Calculated properties

HSE run on Sn₃Si₃Ge₈ in Cm finished: calculated E_gap = 0.41 eV
DFT-LDA run on CrCoPt₂ in I4/mmm, (100) slab, 3.7-Å-thick slab (remark: not the ground state) finished: calculated E_gap = 0.00 eV
HSE06+D3 run on Bi₂Sb₂STe₅ in P2/m, two-dimensional crystal, 1L nanosheet finished: calculated E_gap = 1.08 eV
evGW0@r2SCAN run on SbSeCl in P3m1, sheet, 1 layer finished: calculated E_gap = 2.82 eV
HSE run on MgV₂Ir₃ in P4/mmm, (101) slab, 8.2-Å-thick slab finished: calculated E_gap = 0.00 eV
HISS run on RuNbO4 in P-421m, (100) surface, 9.6 Å film (remark: doubtful) finished: calculated E_gap = 0.83 eV
mBEEF run on dicopper tin trisulfide in Fdd2 finished: calculated E_gap = 0.00 eV
HISS run on SnZrBr₆ in R-3, (11-20) slab, 6.8-Å-thick slab finished: calculated E_gap = 3.87 eV